ZrYO3 (space group C2); r2SCAN; formation energy: -3.57 eV/atom
CuSmBaS3 (space group Cmcm); r²SCANh; formation energy: -2.03 eV/atom
Bi10Se3 (space group R-3m); r²SCAN+D4; formation energy: -0.15 eV/atom
Li2SiS3 (space group Cmc21); r²SCAN+rVV10; formation energy: -1.21 eV/atom
Cd2La (space group P6/mmm); r2SCAN; formation energy: -0.42 eV/atom
AuY3O (space group Cmcm); r²SCAN+rVV10; formation energy: -1.68 eV/atom
GaLi3SiO5 (space group Pna21); HSE06; formation energy: -2.44 eV/atom
Sr-åkermanite (MgSr2Si2O7); r2SCAN; formation energy: -3.25 eV/atom [measured: formation enthalpy = -921.74 kcal/mol (298 K)]
Sn3Na (space group Pm-3m); r2SCAN; formation energy: -0.04 eV/atom
LaAg10Zn2 (space group Fmmm); r2SCAN; formation energy: -0.11 eV/atom
Ga2Pt5Fe (space group Cmmm); r2SCAN; formation energy: -0.50 eV/atom
GaCu5P (space group P4/mmm); r2SCAN; formation energy: -0.08 eV/atom
LaTa3O9 (space group Pnma); HSE06; formation energy: -3.15 eV/atom
CuAg2SbSe4 (space group I-4); r²SCAN+rVV10; formation energy: -0.15 eV/atom
MoHf2Si2 (space group P4/mbm); r2SCAN; formation energy: -0.81 eV/atom
CoC4N2H4Cl2 (space group Cmmm); r2SCAN; formation energy: -0.25 eV/atom
AlGa2Te3 (space group C2/m); r²SCAN+D4; formation energy: -0.44 eV/atom
ZrFeSbO6 (space group P312); r2SCAN; formation energy: -2.27 eV/atom
brownmillerite Sr2In2O5 (space group Ima2); r²SCAN+rVV10; formation energy: -2.41 eV/atom
Cu7Ca2 (space group R-3m); r2SCAN; formation energy: -0.11 eV/atom
LaGeBi (space group Cmcm); r²SCAN+rVV10; formation energy: -0.84 eV/atom
ZrIn2Se3 (space group P21/m); HSEsol; formation energy: -0.93 eV/atom
Pt2NiCo (space group P4/mmm); r2SCAN; formation energy: -0.14 eV/atom
Al2ZnO4 (space group R-3); r²SCAN0; formation energy: -2.91 eV/atom [measured: Al2ZnO4 (gahnite, Fd-3m): formation enthalpy = -493.6 kcal/mol (298 K)]